Calculated properties

At the PBEsol ΔSCF on r2SCAN geometries level, Nb on Hf's site next to a vacancy of Hf in monoclinic HfO2 (P21/c) (charge -3, atom: O with 1 Nb at 1.85 Å and 1 Hf at 2.02 Å, 1.9 Å from the defect) (remark: such values missed their lab check) shows a core-level O 1s binding-energy shift (relative to the same site in the perfect crystal) of -0.77 eV and a core-level O 1s binding-energy shift (relative to the mean over O's sites in the perfect crystal) of -1.00 eV.